Calculated properties

r²SCAN + spin-orbit coupling run on Ti-Co-Pd-Zn compound TiCoPdZn in P4mm, #99 finished: MAE per unit volume = -0.11 MJ/m³, magneto-crystalline anisotropy energy E_MCA = -0.038 meV per magnetic atom